| compound | symmetry | system | theory | result |
|---|---|---|---|---|
| orthorhombic lanthanum manganite (LaMnO$_{3}$) | No. 62 | neutral missing oxygen atom (v$_{\mathrm{O}}$), O-rich growth conditions | r²SCAN | formation energy 4.72 eV |
| BaSeF | Cmce | - | r²SCAN | density 5.08 g/cm³; energy above competing phases 17 meV/atom; cohesive energy 4.71 eV/atom |
| zinc-blende AlP | F-43m | no spin | r²SCAN+rVV10 | volume 20.5 Å³ per atom |
| monoclinic Mg$_{2}$Al$_{2}$Ti$_{5}$O$_{15}$ | No. 12 | - | r²SCAN | volume 10.4 Å³ per atom |
| orthorhombic Cd$_{3}$Zn$_{2}$Se$_{4}$S | No. 44 | - | HSE | theoretical band gap 1.89 eV |
| orthorhombic SrGd$_{2}$O$_{4}$ | No. 62 | (001) face | r²SCAN | adsorption energy of CO on a metal or metalloid ion -0.40 eV |
| orthorhombic Ru$_{5}$Rh$_{3}$ | No. 25 | - | r²SCAN | bulk modulus 317 GPa |
| Y4CoSe3 | Pm-3m | - | r²SCAN | largest atomic moment 1.52 μB; magnetisation 0.00 T; size of the spin polarisation at Fermi level 0.00 %; lead of parallel spins over the best other order -145 meV per magnetic atom |